| formula | case | theory | remark | XPS chemical shift of Hf 4f7/2 from the substrate component [eV] |
|---|---|---|---|---|
| hydroxylated monoclinic HfO2 (001) facet with 7.6 μ-OH groups per nm² | Hf atom (bonded to 3 N and 2 C, and to 2 O of the surface) of intact adsorbed HfCp(NMe2)3, coverage 0.95 × 10¹⁴ cm⁻² | PBEsol ΔSCF on r2SCAN+rVV10 geometries | its lab check passed, but had no case like this; partly dissociated, with a bond stretched by over 18%; at best metastable, as a reacted form is lower; less sure for a transition metal in a compound | -0.64 |